Task: estimate the rev-vdW-DF2 result for VNb3S12 (space group P1, no. 1).
Answer: density 3.979 g/cm³, mean distance to the nearest neighbour 2.238 Å, lattice constant a 4.943 Å, lattice constant b 6.690 Å, lattice constant c 9.081 Å and mean distance from Nb to its 8 nearest neighbours 2.559 Å

Q: What does HSE give for SnTiZn2Na4S2Se6 (space group Cm, no. 8)?
A: The density is 3.846 g/cm³, the mean distance to the nearest neighbour is 2.521 Å, the lattice constant a is 13.71 Å, the lattice constant b is 7.991 Å, the lattice constant c is 7.591 Å and the β of the conventional cell is 105.6 °.

Task: estimate the r²SCAN result for CuAg (space group Pmma).
Answer: density 9.837 g/cm³, mean distance to the nearest neighbour 2.661 Å, mean distance from Ag to its 12 nearest neighbours 2.743 Å and mean distance from Cu to its 12 nearest neighbours 2.730 Å
Experiment gives CuAg (amorphous) a density of 9.75 g/cm³ (metallic glass).

Q: What does HSE give for CrLaCl5F (space group I4mm, no. 107)?
A: The density is 2.654 g/cm³, the mean distance to the nearest neighbour is 2.234 Å, the lattice constant a is 7.210 Å, the lattice constant c is 9.319 Å, the mean distance from F to its nearest neighbour is 1.949 Å and the mean distance from Cl to its nearest neighbour is 2.339 Å.

Task: estimate the r²SCAN result for Cd4HgS2Te3 (space group Cm).
Answer: density 5.857 g/cm³, mean distance to the nearest neighbour 2.638 Å, lattice constant a 23.16 Å, lattice constant b 4.461 Å, lattice constant c 6.253 Å and β of the conventional cell 105.6 °

Q: What does rev-vdW-DF2 give for As9Se4S2 (space group P-1) (remark: doubtful: the cells may differ in a second way, such as a distortion that only some of them made, so their differences needn't come from the stated change)?
A: The density is 5.370 g/cm³, the mean distance to the nearest neighbour is 2.548 Å, the lattice constant a is 6.419 Å, the lattice constant b is 6.444 Å, the lattice constant c is 9.251 Å and the mean distance from Se to its 3 nearest neighbours is 2.721 Å.

Q: What does r²SCAN give for ordered Ta0.25Nb0.75Sn2 (space group P422, no. 89)?
A: The density is 8.698 g/cm³, the mean distance to the nearest neighbour is 2.899 Å, the lattice constant a is 6.947 Å, the lattice constant c is 5.575 Å, the mean distance from Ta to its 10 nearest neighbours is 2.921 Å and the mean distance from Nb to its 10 nearest neighbours is 2.925 Å.

Q: What does r²SCAN give for Rh4WV (space group P2/m, no. 10)?
A: The density is 12.77 g/cm³, the mean distance to the nearest neighbour is 2.640 Å, the mean distance from W to its 12 nearest neighbours is 2.672 Å and the mean distance from V to its 12 nearest neighbours is 2.672 Å.

Task: estimate the r²SCAN result for ordered BaLaSb0.5As0.5 (space group Cmcm, no. 63).
Answer: density 5.717 g/cm³, mean distance to the nearest neighbour 3.376 Å, lattice constant a 6.914 Å, lattice constant b 18.05 Å, lattice constant c 6.976 Å and mean distance from Sb to its 9 nearest neighbours 3.493 Å

Task: estimate the r²SCAN result for Ru2ScLiO6 (space group Pmc2_1, no. 26).
Answer: density 5.803 g/cm³, mean distance to the nearest neighbour 1.972 Å, lattice constant a 7.417 Å, lattice constant b 5.053 Å, lattice constant c 5.345 Å and mean distance from Ru to its 6 nearest neighbours 1.992 Å

Q: What does r²SCAN give for CdSnS2 (space group P-3m1, no. 164)?
A: The density is 5.366 g/cm³, the mean distance to the nearest neighbour is 2.801 Å and the mean distance from Cd to its 12 nearest neighbours is 3.259 Å.

Task: estimate the r²SCAN result for PdNbGe (space group Pnma, no. 62).
Answer: density 9.490 g/cm³, mean distance to the nearest neighbour 2.545 Å, lattice constant a 6.561 Å, lattice constant b 3.801 Å, lattice constant c 7.634 Å and mean distance from Pd to its 4 nearest neighbours 2.490 Å

Q: What does r²SCAN give for PtTiS4 (space group I4_1md, no. 109)?
A: The density is 5.388 g/cm³, the mean distance to the nearest neighbour is 2.350 Å, the lattice constant a is 7.950 Å, the lattice constant c is 7.241 Å and the mean distance from S to its 3 nearest neighbours is 2.399 Å.

Task: estimate the r²SCAN result for AgScSrSe3 (space group Cmcm, no. 63).
Answer: density 5.461 g/cm³, mean distance to the nearest neighbour 2.696 Å, lattice constant a 4.087 Å, lattice constant b 13.64 Å, lattice constant c 10.41 Å and mean distance from Se to its 3 nearest neighbours 2.708 Å

Q: What does HSE give for Cd2La2AgKF12 (space group P-6, no. 174)?
A: The density is 5.740 g/cm³, the mean distance to the nearest neighbour is 2.387 Å, the lattice constant a is 6.237 Å, the lattice constant c is 7.536 Å, the mean distance from K to its 3 nearest neighbours is 2.486 Å and the mean distance from Ag to its 3 nearest neighbours is 2.372 Å.

Q: What does r²SCAN give for RuIrScAs2 (space group F222, no. 22)?
A: The density is 9.653 g/cm³, the mean distance to the nearest neighbour is 2.563 Å, the mean distance from Ru to its 4 nearest neighbours is 2.426 Å and the mean distance from Ir to its 4 nearest neighbours is 2.426 Å.